First-principles data

Compound; Symmetry; System; Method; Remark; Result
orthorhombic Ba2Pd3Ga4Sn; C222; zinc substituting for gallium (ZnGa) (site 1 of 3), substituted fraction x = 1/12; GGA-PBEsol; doubtful: a reported test of magnetic order or of stability may not show what is said of it; DOS within ~0.4 eV of EF 0.504 states/eV per atom
orthorhombic Pd7BiAs2; Fmmm; neutral palladium vacancy defect (VPd) (10-fold site), 30-atom simulation cell; mTASK; -; DOS within ~0.4 eV of EF 0.420 states/eV per atom
cubic Nb3Au; Pm-3n; germanium substituting for gold (GeAu), substituted fraction x = 1/8; GAM; -; DOS within ~0.4 eV of EF 1.158 states/eV per atom
MoMnGaC; P63mc; neutral Mo-on-Ga antisite, 32-atom cell; LDA; -; "DOS within ~0.4 eV of EF 0.598 states/eV per atom; degree of spin polarisation around EF -11.44 %; cell spin magnetic moment 16.61 μB; maximum local spin moment 2.334 μB"
orthorhombic BaAu; Pnma; zinc substituting for gold (ZnAu), substituted fraction x = 1/16; HSE12s; -; DOS within ~0.4 eV of EF 0.594 states/eV per atom
orthorhombic Hf4TiC2N3; Immm; phosphorus substituting for carbon (PC), substituted fraction x = 1/6; r²SCAN; -; DOS within ~0.4 eV of EF 0.323 states/eV per atom
tetragonal V5Rh4Pd; P4/mmm; nickel substituting for rhodium (Ni_Rh) (site 1 of 2), 25% Ni substitution; GGA-PBEsol; -; DOS within ~0.4 eV of EF 1.085 states/eV per atom
orthorhombic Rb4Al5In; Imm2; -; GGA-PBEsol; -; DOS within ~0.4 eV of EF 0.174 states/eV per atom
tetragonal La2GaAl7; P-4m2; neutral gallium-on-lanthanum antisite defect (GaLa), 30-atom simulation cell; MS1; -; DOS within ~0.4 eV of EF 0.415 states/eV per atom
trigonal Ba5V5O14; P-3m1; fluorine substituting for oxygen (F_O) (2-fold site), substituted fraction x = 1/14; OFR2; -; "DOS within ~0.4 eV of EF 0.429 states/eV per atom; degree of spin polarisation around EF 44.11 %; cell spin magnetic moment 6.367 μB; maximum local spin moment 1.941 μB"
hexagonal Mg3Pt3Al2; P6_3/mcm; neutral platinum interstitial (Pt_i), 32-atom simulation cell; HSE06; -; DOS within ~0.4 eV of EF 0.289 states/eV per atom
cubic Rh7Co; Fm-3m; neutral cobalt vacancy defect (VCo), 32-atom simulation cell; HISS; not the ground state; "DOS within ~0.4 eV of EF 0.719 states/eV per atom; degree of spin polarisation around EF -5.74 %; maximum local spin moment 2.466 μB"
orthorhombic Fe3PdNi4; Pmma; ruthenium substituting for iron (RuFe) (site 3 of 3), substituted fraction x = 1/12; r²SCAN; -; "DOS within ~0.4 eV of EF 0.668 states/eV per atom; degree of spin polarisation around EF -55.08 %; cell spin magnetic moment 47.09 μB; maximum local spin moment 3.191 μB"
tetragonal Sr2Ir3AgSn4; P-4m2; neutral iridium-on-tin antisite defect (IrSn) (site 2 of 3), 30-atom simulation cell; mBEEF; -; DOS within ~0.4 eV of EF 0.643 states/eV per atom
Fr2KCdF6; I4/m; neutral F vacancy (site 1 of 2), 30-atom cell; GGA-PBEsol; doubtful: a label or description may not fit the structure that was computed; DOS within ~0.4 eV of EF 0.556 states/eV per atom
hexagonal Ti2PtAl3; P6_3/mmc; -; HSE06; -; "DOS within ~0.4 eV of EF 0.321 states/eV per atom; degree of spin polarisation around EF -9.15 %; maximum local spin moment 1.229 μB"
CsCl-type CoSi; -; -; OFR2; -; "DOS within ~0.4 eV of EF 0.597 states/eV per atom; degree of spin polarisation around EF -56.34 %; maximum local spin moment 0.745 μB"
monoclinic Ti2V3C4; C2/m; tin substituting for vanadium (Sn_V) (6-fold site), substituted fraction x = 1/9; GGA-PBEsol; -; DOS within ~0.4 eV of EF 0.463 states/eV per atom
tetragonal HfTa3C4; I4/mmm; neutral tantalum vacancy defect (VTa) (site 2 of 2), 32-atom simulation cell; GGA-PBEsol; -; DOS within ~0.4 eV of EF 0.256 states/eV per atom
rhombohedral SrNi4O8; R-3m; beryllium substituting for oxygen (BeO) (site 1 of 2), substituted fraction x = 1/16; HSE06; doubtful: the cell isn't fully relaxed; "DOS within ~0.4 eV of EF 0.071 states/eV per atom; degree of spin polarisation around EF -2.39 %; cell spin magnetic moment 6.995 μB; maximum local spin moment 1.732 μB"
monoclinic Ti3Ta2Nb2N7; Cm; -; mBEEF; -; DOS within ~0.4 eV of EF 0.490 states/eV per atom
Y8Cu3Au3Zn2; I4/mmm; -; GGA-PBEsol; -; "DOS within ~0.4 eV of EF 0.716 states/eV per atom; Hill-averaged shear modulus GH 37.60 GPa; E_Hill 97.89 GPa; highest zone-center phonon frequency of the computed cell 176.6 cm^-1; mixing energy relative to Y4Au3Zn and Y4Cu3Zn in the P4/mmm structure 0.276 meV/atom; isotropic Poisson ratio (VRH) 0.302"
cubic Li3SrTa4O12; Im-3; copper substituting for lithium (CuLi), substituted fraction x = 1/6; GGA-PBEsol; -; DOS within ~0.4 eV of EF 0.141 states/eV per atom
rhombohedral La8AsTe4S3; R-3m; neutral lanthanum vacancy defect (VLa) (next to 1 As, 2 S and 3 Te), 32-atom simulation cell; LDA; -; DOS within ~0.4 eV of EF 0.409 states/eV per atom